Formula, Symmetry, Functional, Result
orthorhombic AsBiCa₄N, Cmcm, r²SCAN+rVV10, states at the Fermi level 0.43 per eV per atom
monoclinic B₄CaO₁₂Ti₃, C2, r²SCAN+U, energy above hull 13 meV/atom; density 3.39 g/cm³
monoclinic Ba₂Ga₃Zn₂, C2/m, r2SCAN, "electrons per atom (filled shells, Ba 5p) 6.0; band centre from the Fermi level (filled shells, Ba 5p) -13.97 eV; electrons per atom (filled shells, Zn 3d) 10; band centre from the Fermi level (filled shells, Zn 3d) -7.51 eV; electrons per atom (filled shells, Ga 4s) 1.4; band centre from the Fermi level (filled shells, Ga 4s) -6.23 eV"
orthorhombic Bi₂CaPbRb₂, Ibam, r²SCAN+rVV10, formation energy -0.60 eV/atom
triclinic C₁₂H₂₁CuN₂Si, P1̄, r²SCAN+rVV10, mean Bader basin volume (N) 12.2 Å³; mean Bader basin volume (H) 6.9 Å³; mean Bader basin volume (Cu) 19.0 Å³; mean Bader basin volume (Si) 3.9 Å³; mean Bader basin volume (C) 10.5 Å³
triclinic C₆H₁₃N₃O₁₁P₂Zn₂, P1̄, r²SCAN+rVV10, mean Bader basin volume (N) 14.0 Å³; mean Bader basin volume (H) 3.5 Å³; mean Bader basin volume (Zn) 11.0 Å³; mean Bader basin volume (C) 7.9 Å³; mean Bader basin volume (P) 2.8 Å³; mean Bader basin volume (O) 16.9 Å³
monoclinic FeNiPd₄, C2/m, r2SCAN, bulk modulus 179 GPa
ThPuO4, R-3m, r²SCAN+U, site moments (Pu) 3.68 μB